Calculated properties

## GaIn3Se2S2 (space group R3m), +2% isotropic strain within the (0001) plane
HSE06+D3(BJ) results
lowest zone-centre optic mode frequency (negative when imaginary): 24.45 cm-1

## Na8SeS3 (space group Pm-3m)
DFT (PBEsol) results
GH: 17.70 GPa
aggregate Young's modulus Y (VRH): 44.09 GPa
highest zone-center phonon frequency of the computed cell: 249.5 cm-1
energy of mixing ΔE_mix (reference states: Na2S and Na2Se, both in space group Fm-3m): 3.251 meV per atom
polycrystalline Poisson's ratio ν (Hill average): 0.246
longitudinal wave velocity of the polycrystalline aggregate: 4.985 km/s

## LaK2RbCl6 (space group R3)
MVS results
calculated minimum vertical band gap: 5.539 eV

## PdNb8 (space group I4/mmm)
BLYP results
remark: doubtful: it includes the strain energy of another functional's geometry
E_form: -0.06 eV/atom

## ZnO (space group P63mc)
N12-SX results
calculated minimum vertical band gap: 2.546 eV
experimental value: ZnO (wurtzite, P63mc): band gap = 3.37 eV (bulk)

## PdRb2F3Cl (space group Amm2)
DFT (PBEsol) results
θD from the mean sound velocity: 189.3 K

## NbAuIn2 (space group P4/mmm)
DFT (PBEsol) results
resistivity ρ at 300 K: 14.1 uOhm cm

## InAuY2 (space group P4/mmm)
DFT (r2SCAN) results
mean density of states in a window of roughly ±0.2 eV centred on EF: 0.526 states/eV per atom
Drude plasma energy ħω_p averaged over directions: 4.376 eV
in-plane Drude plasma frequency: 4.210 eV
free-carrier plasma energy in the c direction: 4.690 eV
bulk resistivity × MFP, directional mean: 15.44 10⁻¹⁶ Ω m²
ab-plane ρ × λ: 16.80 10⁻¹⁶ Ω m²

## InTi2HfC (space group P4/mmm)
DFT (r2SCAN) results
remark: without LO-TO splitting
ω_max(Γ): 617 cm-1

## ZnHgCd2Se4 (space group Cm), +0.8% isotropic strain within the (001) plane
DFT (PBEsol) results
lowest zone-centre optic mode frequency (negative when imaginary): 25.29 cm-1

## SrCaAuAs (space group F-43m)
DFT (LDA) results
GH: 31.34 GPa
aggregate Young's modulus Y (VRH): 79.82 GPa
single-crystal elastic constant C11: 119.2 GPa
single-crystal elastic constant C12: 28.39 GPa
single-crystal elastic constant C44: 24.37 GPa

## SnPtS4 (space group Imma)
DFT (PBEsol) results
remark: without LO-TO splitting
ω_max(Γ): 340 cm-1

## Al2Ga2As3Sb (space group Amm2)
DFT (r2SCAN) results
volume: 24.4 A^3/atom

## corundum-type V2O3, +1.6% [0001] uniaxial strain
DFT (PBEsol) results
remark: doubtful: two programs disagree under PBEsol
DOS spin polarization near EF: -0.80 %

## BaCO3 (space group R3m), +0.5% isotropic strain within the (0001) plane
HSEsol results
calculated minimum vertical band gap: 6.556 eV
E(ε) − E(0): 0.209 meV per atom
average in-plane normal stress (+ tensile, − compressive): 0.525 GPa

## HgRh2Ca2 (space group Immm), lattice fixed to that of Ca2Rh2Zn
PET-OMAD-S (machine-learned potential) results
remark: without LO-TO splitting
ω_max(Γ): 257 cm-1